| compound | symmetry | method | computed E<sub>g</sub> [eV] |
|---|---|---|---|
| ordered Ta<sub>1.5</sub>Nb<sub>1.5</sub>CP<sub>2</sub> | P-3m1 | DFT-r2SCAN | 0.00 |